Calculated properties

crystal	symmetry	case	theory	remark	density of electronic states g(E) within roughly 0.4 eV on either side of the Fermi level [states/eV per atom]
trigonal IrAl₆Si₂	P31m, no. 157	ruthenium atom occupying an iridium lattice site, on 1 of 6 sublattice sites	DFT-PBEsol	doubtful	0.270
C49 titanium disilicide	-	gallium atom occupying a silicon lattice site (12-fold site), on 1 of 36 sublattice sites	DFT-r2SCAN	-	0.257